Al3 Ru5 Ta2 (P1̄, No. 2), neutral V_{Ru} center (site 2 of 3), 30-atom supercell | DFT-r2SCAN | mean outward shift of the defect site's first shell of neighbours: -0.054 Å | largest shift of a host atom: 0.069 Å